hafnium nitride [Fm-3m], I bound to the Hf vacancy; PBEsol on rescaled r²SCAN geometries (remark: not checked against measurements; the lowest interstitial has a host atom off its site, which may take a high barrier to reach; the small cell strains the interstitial, raising its energy); base-10 logarithm of the number of vacancies per host atom needed to bind half of the iodine atoms at 100 °C -95.6; base-10 logarithm of the number of vacancies per host atom needed to bind half of the iodine atoms at 400 °C -52.8; base-10 logarithm of the number of vacancies per host atom needed to bind half of the iodine atoms at 800 °C -33.0
RhSi [Pnma], I trapped at a vacancy of Si; r²SCAN+rVV10 on rescaled r²SCAN geometries (remark: not checked against measurements; the lowest interstitial has a host atom off its site, which may take a high barrier to reach; the small cell strains the interstitial, raising its energy); base-10 logarithm of the number of vacancies per host atom needed to bind half of the iodine atoms at 100 °C -73.8; base-10 logarithm of the number of vacancies per host atom needed to bind half of the iodine atoms at 400 °C -40.8; base-10 logarithm of the number of vacancies per host atom needed to bind half of the iodine atoms at 800 °C -25.5
Ni2Al3 [P-3m1], I bound to the Ni vacancy; RPBE on rescaled r²SCAN geometries (remark: not checked against measurements; the lowest interstitial has a host atom off its site, which may take a high barrier to reach; in the undisturbed crystal it would dissolve less, bind to vacancies much more strongly and perhaps move faster); base-10 logarithm of the number of vacancies per host atom needed to bind half of the iodine atoms at 100 °C -16.8; base-10 logarithm of the number of vacancies per host atom needed to bind half of the iodine atoms at 400 °C -9.2; base-10 logarithm of the number of vacancies per host atom needed to bind half of the iodine atoms at 800 °C -5.7
titanium disilicide [Cmcm], I bound to the Si vacancy, lowest-energy Si site; r²SCAN (remark: not checked against measurements; the lowest interstitial has a host atom off its site, which may take a high barrier to reach; the small cell strains the interstitial, raising its energy; includes the vacancy's move to another kind of site); base-10 logarithm of the number of vacancies per host atom needed to bind half of the iodine atoms at 100 °C -70.1; base-10 logarithm of the number of vacancies per host atom needed to bind half of the iodine atoms at 400 °C -38.9; base-10 logarithm of the number of vacancies per host atom needed to bind half of the iodine atoms at 800 °C -24.4
IrAl [Pm-3m], I bound to the Al vacancy; PBEsol on rescaled r²SCAN geometries (remark: not checked against measurements; the real crystal is probably full of vacancies, unlike this ideal one; the small cell strains the interstitial, raising its energy); base-10 logarithm of the number of vacancies per host atom needed to bind half of the iodine atoms at 100 °C -99.8; base-10 logarithm of the number of vacancies per host atom needed to bind half of the iodine atoms at 400 °C -55.2; base-10 logarithm of the number of vacancies per host atom needed to bind half of the iodine atoms at 800 °C -34.5
tantalum nitride [P-6m2], I bound to the N vacancy; r²SCAN+rVV10 on rescaled r²SCAN geometries (remark: not checked against measurements; the small cell strains the interstitial, raising its energy; the small cell strains the trapped impurity, raising its energy); base-10 logarithm of the number of vacancies per host atom needed to bind half of the iodine atoms at 100 °C -114.8; base-10 logarithm of the number of vacancies per host atom needed to bind half of the iodine atoms at 400 °C -63.4; base-10 logarithm of the number of vacancies per host atom needed to bind half of the iodine atoms at 800 °C -39.6